Simulation summary

When a (0001) slab of Co3Ga2Mn in P-3m1 (terminated by a half layer of Ga, with Co and Ga beneath) is calculated with DFT (r2SCAN), the outer atoms move out from slab middle (Ga) is 0.01 Å.

We ran DFT (r2SCAN) on a (101) slab of AlCrMn in I4mm (Mn-terminated, with Cr beneath) and found that its work function is 3.97 eV.

When a (110) slab of stannite-type Cu2HgSiTe4 (terminated by a half layer of Cu, with Te beneath) is calculated with r2SCAN+rVV10, the outer atoms move out from slab middle (Cu) is -0.74 Å.

We ran r2SCAN with HSE06 band edges on a Mo-for-vanadium substitution in Ag2AsO6V in P-1 and found that its unpaired electrons (charge +1) is 0.00 and its unpaired electrons (charge 0) is 1.

We ran hybrid DFT (HSE06) on a (001) slab of LaSe6Y3 in P2_1/m (terminated by a half layer of Y, with Se beneath, from the bulk band edges) and found that its electron affinity is 3.64 eV.

When a (102) slab of Ba2Fe3O8Y in P4/mmm (terminated by a half layer of FeO, with Ba beneath) is calculated with r2SCAN+U, the surface energy is 1.22 J/m2.

When a pair of Ca_Zn and Zn_Ca antisite defects in Ca3CoO6Zn in C2/c (charge: 0) is calculated with r2SCAN+U, the energy to exchange two nearby atoms is 1.73 eV.

We ran r2SCAN with HSE06 band edges on a Eu-for-Ca substitution in Ca3Ga2P4 in C2/c (crystallographic site 4e at (0, 0.1, 0.25), synthesis conditions most favoring the defect) and found that its formation energy with Fermi level in mid gap is 0.11 eV.

We ran hybrid DFT (HSE06) on a F-for-Se substitution in AsCuGa2Se2 in I-4m2 and found that its transition level above valence band (+1/0) is 0.89 eV and its transition level below conduction band (+1/0) is 0.00 eV.

We ran DFT (r2SCAN) on a (100) slab of alpha-PdTi (PdTi-terminated, with PdTi beneath) and found that its outer atoms move out from slab middle (Ti) is -0.13 Å and its outer atoms move out from slab middle (Pd) is 0.01 Å.

We ran DFT (r2SCAN) on a (101) slab of Al8Cu4U in I4/mmm (terminated by a half layer of Al, with Al and Cu2Al2 beneath and, on the other side, terminated by a half layer of Al, with UCu2Al2 beneath) and found that its mean surface energy is 1.40 J/m² and its mean tensile surface stress averaged over directions is 1.6 N/m.

We ran DFT (r2SCAN) on a (001) slab of t-hafnium(IV) oxide (O-terminated, with Hf beneath, from the bulk band edges) and found that its ionization potential is 8.31 eV.